Computed values

## SiH4* on Mo(110)
detailed balance with unit sticking on optB88-vdW//rev-vdW-DF2 results
remark: the same calculation in rev-vdW-DF2 missed its lab check on binding energies; some starts fell apart, so it may be short-lived
log10(k_des/s⁻¹) at 200 °C: -8.3
log10(k_des/s⁻¹) at 300 °C: -4.1
log10(k_des/s⁻¹) at 400 °C: -1.2

## Ru(C6H6)(tmm) adsorbed on Ru(0001), tmm: trimethylenemethane
detailed balance with unit sticking on optB88-vdW//rev-vdW-DF2 results
remark: the same calculation in rev-vdW-DF2 missed its lab check on binding energies
log10(k_des/s⁻¹) at 200 °C: -0.8
log10(k_des/s⁻¹) at 300 °C: 2.2
log10(k_des/s⁻¹) at 400 °C: 4.3